Task: estimate the r2SCAN result for the point defect Ga(Zn) (3-fold site) in Ca3RhZn3 (P-1) (1/12 substitution).
Answer: energy of substitution -0.62 eV

Q: What does optB86b-vdW give for the point defect Lu(Y) in AlCuMg3Y3Zn (P-6) (1/9 substitution) (remark: doubtful: it includes the strain energy of another functional's geometry)?
A: The energy of substitution is 0.19 eV.

Q: What does r2SCAN+SOC give for the point defect Si(Sn) in A15 SnTa3 (1/8 substitution)?
A: The energy of substitution is -0.82 eV.

Q: What does GAM give for W substituting for Cd in CdIn2O4 (I41/amd) (1 in 4) (remark: doubtful)?
A: The energy of substitution is 2.80 eV.

Task: estimate the PBEsol result for the point defect Ba(Cs) in CaCd2Cs2Te4 (P-1) (1/8 substitution).
Answer: energy of substitution -0.04 eV

Q: What does PBEsol give for the point defect P(C) (next to 6 Ta) in C2N3Nb3Ta2 (P3m1) (1/8 substitution)?
A: The energy of substitution is 0.58 eV.

Q: What does r2SCAN give for the point defect Bi(Lu) in scheelite-type lutetium vanadate (1/8 substitution)?
A: The energy of substitution is 6.86 eV.

Q: What does LDA give for Bi substituting for Ge in GeSi4C4Sn (Cm) (1 in 5) (remark: doubtful: it includes the strain energy of another functional's geometry)?
A: The energy of substitution is 1.88 eV.